Calculated properties

CuZnO2 in Cm, P = 12 GPa by GGA-PBEsol => volume 10.7 Å³/atom
SiGe in P3m1, ε_biax = +0.75% in the (0001) plane by PET-OMAD-S (machine-learned potential) => volume 21.5 Å³/atom
HfNb2N3 in P4/mmm, at 4.5 GPa by r²SCAN => volume 10.8 Å³/atom
Hf3Mo3C2N4 in P-3m1, at 10 GPa by r²SCAN => volume 11.0 Å³/atom
Fe2Si3 in P-4c2 by PET-OMAD-S (machine-learned potential) => volume 11.7 Å³/atom
CdSn5Se6 in Cmm2, ε_[010] = +0.5%, uniaxial by rVV10 => volume 28.9 Å³/atom
Ga3AlN2P2 in P3m1 by GGA-PBEsol => volume 15.3 Å³/atom
MgCdZn2O4 in Pmm2, ε_biax = -3% in the (100) plane by LDA => volume 12.0 Å³/atom
SbGaSe2Te in C2/m, ε_biax = +2% in the (100) plane by r²SCAN+D3(BJ) => volume 26.6 Å³/atom
Pb5P in R32 by GGA-PBEsol => volume 27.2 Å³/atom
Ba3SrBi2 in Immm, +0.75% biaxial strain in the (010) plane by GGA-PBE => volume 45.6 Å³/atom
TiTaAl2 in Cmmm by MACE-MPA-0 (machine-learned potential) => volume 16.3 Å³/atom